Simulation summary

An O atom (bonded to 3 In and 1 Zn; 3.17 Å from the defect) at an O vacancy (charge 0; the missing O was bonded to 1 In and 2 Ga; nearest metals Ga at 1.9 Å, In at 2.2 Å, Ga at 3.0 Å, In at 3.0 Å and Zn at 3.5 Å) in a-InGaZnO$_4$ was studied in r²SCAN (remark: not checked against measurements; a learned potential made the glass; includes a lasting rearrangement of the glass; with the core hole its sign may differ), where its initial-state chemical shift of the O 1s binding energy from its mean in the defect-free film equals 0.20 eV and its defect-induced initial-state shift in the O 1s binding energy of the same atom equals -0.06 eV.
Within r²SCAN, an O atom (bonded to 4 In; 3.79 Å from the defect) at an O vacancy holding one H (charge +1; as H on metal; the missing O was bonded to 3 In and 1 Ga; nearest metals In at 2.1 Å, In at 2.4 Å, In at 2.5 Å, Ga at 3.2 Å and Ga at 3.4 Å) in amorphous indium gallium oxide with an atomic In:Ga ratio of 3:1 (remark: not checked against measurements; a learned potential made the glass; includes a lasting rearrangement of the glass; without the cell's charged background, about 0.2 eV higher per unit of positive charge; with the core hole its sign may differ) is found to have an initial-state chemical shift of the O 1s binding energy from its mean in the defect-free film of 0.30 eV and a defect-induced initial-state shift in the O 1s binding energy of the same atom of -0.09 eV.
Within r²SCAN, an O atom (bonded to 1 In, 1 Ga and 1 Zn; 2.74 Å from the defect) at an O vacancy holding two H (charge +2; as one H on metal and a hydroxyl; the missing O was bonded to 2 In and 1 Ga; nearest metals Ga at 1.8 Å, In at 2.2 Å, In at 2.4 Å, Ga at 3.4 Å and Zn at 3.5 Å) in non-crystalline In–Ga–Zn oxide with [In]:[Ga]:[Zn] = 3:1:2 (remark: not checked against measurements; a learned potential made the glass; without the cell's charged background, about 0.2 eV higher per unit of positive charge; with the core hole its sign may differ) is found to have an initial-state chemical shift of the O 1s binding energy from its mean in the defect-free film of 0.34 eV and a defect-induced initial-state shift in the O 1s binding energy of the same atom of 0.11 eV.
Within r²SCAN, an O atom (bonded to 2 In and 1 Ga; to 3 In and 1 Ga without the defect; 3.20 Å from the defect) at an O vacancy (charge +2; the missing O was bonded to 3 In and 1 Ga; nearest metals Ga at 2.1 Å, In at 2.4 Å, In at 2.6 Å, Ga at 3.2 Å and In at 3.3 Å) in amorphous In-Ga oxide (In:Ga = 2:1) (remark: not checked against measurements; a learned potential made the glass; without the cell's charged background, about 0.2 eV higher per unit of positive charge; with the core hole its sign may differ) is found to have an initial-state chemical shift of the O 1s binding energy from its mean in the defect-free film of 0.05 eV and a defect-induced initial-state shift in the O 1s binding energy of the same atom of -0.50 eV.
An O atom (bonded to 3 In; 3.31 Å from the defect) at an O vacancy (charge 0; the missing O was bonded to 3 In; nearest metals In at 1.5 Å, In at 2.1 Å, In at 2.5 Å, Zn at 2.8 Å and Zn at 3.3 Å) in non-crystalline In–Ga–Zn oxide with [In]:[Ga]:[Zn] = 4:2:3 was studied in r²SCAN (remark: not checked against measurements; a learned potential made the glass; with the core hole its sign may differ), where its initial-state chemical shift of the O 1s binding energy from its mean in the defect-free film equals -0.32 eV and its defect-induced initial-state shift in the O 1s binding energy of the same atom equals -0.14 eV.
Within r²SCAN, an O atom (bonded to 1 In, 1 Ga and 1 Zn; 2.61 Å from the defect) at an O vacancy holding two H (charge 0; as two H on metals; the missing O was bonded to 2 Ga and 1 Zn; nearest metals Ga at 1.9 Å, Zn at 1.9 Å, Ga at 2.2 Å, Ga at 2.8 Å and In at 3.6 Å) in non-crystalline In–Ga–Zn oxide with [In]:[Ga]:[Zn] = 2:1:1 (remark: not checked against measurements; a learned potential made the glass; includes a lasting rearrangement of the glass; with the core hole its sign may differ) is found to have an initial-state chemical shift of the O 1s binding energy from its mean in the defect-free film of 0.15 eV and a defect-induced initial-state shift in the O 1s binding energy of the same atom of -0.24 eV.
An O atom (bonded to 2 Ga and 1 Zn; 2.81 Å from the defect) at an O vacancy holding two H (charge 0; as two H on metals; the missing O was bonded to 4 Zn; nearest metals Zn at 1.7 Å, Zn at 1.8 Å, Zn at 2.8 Å, Zn at 2.9 Å and Zn at 3.7 Å) in amorphous gallium zinc oxide with an atomic Ga:Zn ratio of 1:5 was studied in r²SCAN (remark: not checked against measurements; a learned potential made the glass; with the core hole its sign may differ), where its initial-state chemical shift of the O 1s binding energy from its mean in the defect-free film equals 0.12 eV and its defect-induced initial-state shift in the O 1s binding energy of the same atom equals -0.09 eV.
An O atom (bonded to 1 In and 2 Zn; to 1 In and 3 Zn without the defect; 2.85 Å from the defect) at interstitial H (charge +1; as a hydroxyl; nearest metals Zn at 2.4 Å, Zn at 2.6 Å, In at 2.7 Å, In at 2.9 Å and Zn at 3.0 Å) in non-crystalline In–Ga–Zn oxide with [In]:[Ga]:[Zn] = 5:1:6 was studied in r²SCAN (remark: not checked against measurements; a learned potential made the glass; without the cell's charged background, about 0.2 eV higher per unit of positive charge; with the core hole its sign may differ), where its initial-state chemical shift of the O 1s binding energy from its mean in the defect-free film equals -0.33 eV and its defect-induced initial-state shift in the O 1s binding energy of the same atom equals 0.03 eV.
An O atom (bonded to 3 Ga; 2.82 Å from the defect) at an O vacancy holding one H (charge +1; as H on metal; the missing O was bonded to 2 Ga and 1 Zn; nearest metals Ga at 1.7 Å, Zn at 1.9 Å, Ga at 2.1 Å, Ga at 2.9 Å and In at 3.5 Å) in amorphous In-Ga-Zn oxide (In:Ga:Zn = 1:3:2) was studied in r²SCAN (remark: not checked against measurements; a learned potential made the glass; without the cell's charged background, about 0.2 eV higher per unit of positive charge; with the core hole its sign may differ), where its initial-state chemical shift of the O 1s binding energy from its mean in the defect-free film equals 0.21 eV and its defect-induced initial-state shift in the O 1s binding energy of the same atom equals -0.15 eV.
An O atom (bonded to 2 In, 1 Ga and 1 Zn; 3.18 Å from the defect) at an O vacancy (charge 0; the missing O was bonded to 2 In and 1 Ga; nearest metals In at 1.7 Å, In at 1.8 Å, Ga at 2.4 Å, In at 3.0 Å and Ga at 3.4 Å) in amorphous In-Ga-Zn oxide (In:Ga:Zn = 3:2:1) was studied in r²SCAN (remark: not checked against measurements; a learned potential made the glass; with the core hole its sign may differ), where its initial-state chemical shift of the O 1s binding energy from its mean in the defect-free film equals 0.15 eV and its defect-induced initial-state shift in the O 1s binding energy of the same atom equals -0.23 eV.
An O atom (neighbours Ga at 1.78 Å (which has 3 O), Zn at 1.96 Å (4 O), Zn at 2.02 Å (4 O); 3.41 Å from the defect) at an O vacancy (charge +2; the missing O was bonded to 1 In, 1 Ga and 2 Zn; nearest metals Zn at 2.4 Å, In at 2.5 Å, Zn at 2.7 Å, Zn at 2.9 Å and Ga at 3.0 Å) in non-crystalline In–Ga–Zn oxide with [In]:[Ga]:[Zn] = 1:1:2 was studied in r²SCAN (remark: not checked against measurements; a learned potential made the glass; includes a lasting rearrangement of the glass; without the cell's charged background, about 0.2 eV higher per unit of positive charge; with the core hole its sign may differ), where its initial-state chemical shift of the O 1s binding energy from its mean in the defect-free film equals 0.49 eV and its defect-induced initial-state shift in the O 1s binding energy of the same atom equals 0.69 eV.